KCu₄S₃ (space group P4/mmm, #123), Hᵢ⁰, 32-atom cell
functional: PBEsol
mean density of states in a window of roughly ±0.4 eV centred on EF: 0.400 states/eV per atom

TaSnS2Se2 (space group P3m1), Cl substituting for Se (next to 3 Ta), 25% Cl
functional: LDA (VWN)
mean density of states in a window of roughly ±0.4 eV centred on EF: 0.345 states/eV per atom

Fe₃AlH (space group Pm3̄m, #221)
functional: PBEsol
mean density of states in a window of roughly ±0.4 eV centred on EF: 0.770 states/eV per atom
spin polarisation of the electronic states near the Fermi level: -63.75 %
highest spin magnetic moment among all atomic sites: 2.062 Bohr magnetons

Cs₂GeCS (space group P6̄m2, #187)
functional: PBEsol
mean density of states in a window of roughly ±0.4 eV centred on EF: 0.502 states/eV per atom

ZrCd₂ (space group Fd3̄m, #227)
functional: PBE
remark: doubtful
mean density of states in a window of roughly ±0.4 eV centred on EF: 1.052 states/eV per atom

divanadium hydride (space group I4₁/amd, #141)
functional: vdW-DF-cx
mean density of states in a window of roughly ±0.4 eV centred on EF: 0.668 states/eV per atom

HfNbC₂ (space group R3̄m, #166), Oᵢ⁰, 28-atom cell
functional: MS2
mean density of states in a window of roughly ±0.4 eV centred on EF: 0.247 states/eV per atom

ZrTi₂ (space group P6̄m2, #187), Ta_Zr, 1 in 12
functional: PBEsol
mean density of states in a window of roughly ±0.4 eV centred on EF: 1.199 states/eV per atom

SrMg₂ Laves phase, Zr_Sr, 25% Zr
functional: LDA
mean density of states in a window of roughly ±0.4 eV centred on EF: 0.906 states/eV per atom

NbWSe₄ (space group P6̄m2, #187), Va_Se⁰ (next to 3 W), 24-atom cell
functional: GFN1-xTB (tight binding)
mean density of states in a window of roughly ±0.4 eV centred on EF: 0.596 states/eV per atom

Si₃C (space group P3m1, #156), Va_Si⁰ (site 8 of 9), 36-atom cell
functional: r2SCAN+rVV10
mean density of states in a window of roughly ±0.4 eV centred on EF: 0.142 states/eV per atom

W₂MoGeSi₅ (space group Cm, #8), Ge_Si⁰ (next to 3 Mo, 5 Si and 2 W), 27-atom cell
functional: PBEsol
mean density of states in a window of roughly ±0.4 eV centred on EF: 0.158 states/eV per atom

RhIrO₄ (space group Cmmm, #65), Oᵢ⁰, 24-atom cell
functional: PBE
mean density of states in a window of roughly ±0.4 eV centred on EF: 0.463 states/eV per atom

MoAl5 (space group P6322), neutral Al vacancy (site 3 of 3), 36-atom cell
functional: PW91
mean density of states in a window of roughly ±0.4 eV centred on EF: 0.292 states/eV per atom

BaAlSi (space group P6̄m2, #187), Sr_Ba, 1 in 8
functional: r2SCAN
mean density of states in a window of roughly ±0.4 eV centred on EF: 0.456 states/eV per atom

WMo₂VS₈ (space group Pmm2, #25), As_S (next to 1 Mo and 2 W), 12.5% As
functional: PBE+D3(BJ)
remark: doubtful
mean density of states in a window of roughly ±0.4 eV centred on EF: 0.463 states/eV per atom

YNbC2 (space group R-3m), neutral Nb-on-Y antisite, 28-atom cell
functional: PBE
mean density of states in a window of roughly ±0.4 eV centred on EF: 0.238 states/eV per atom

Hf5NbC6 (space group P-3m1), W substituting for Nb, 1 in 4
functional: r2SCAN
mean density of states in a window of roughly ±0.4 eV centred on EF: 0.191 states/eV per atom

SnGe (space group P3m1), neutral Sn vacancy (next to 4 Ge), 32-atom cell
functional: MS2
mean density of states in a window of roughly ±0.4 eV centred on EF: 0.257 states/eV per atom

layered LiTiO₂, Bi_Ti, 25% Bi
functional: PBEsol
mean density of states in a window of roughly ±0.4 eV centred on EF: 0.479 states/eV per atom

TiMoS₂Te₂ (space group P3m1, #156), Sn_Ti, 1 in 4
functional: r2SCAN
mean density of states in a window of roughly ±0.4 eV centred on EF: 0.348 states/eV per atom

GaAlNP (space group Pmm2, #25)
functional: LDA
mean density of states in a window of roughly ±0.4 eV centred on EF: 0.052 states/eV per atom

SnGe₂Si₅ (space group P3m1, #156), Sb_Ge (next to 1 Ge and 3 Si), 1 in 8
functional: PBEsol
mean density of states in a window of roughly ±0.4 eV centred on EF: 0.177 states/eV per atom

NbW2MoSe8 (space group Pmm2)
functional: r2SCAN+rVV10
mean density of states in a window of roughly ±0.4 eV centred on EF: 0.235 states/eV per atom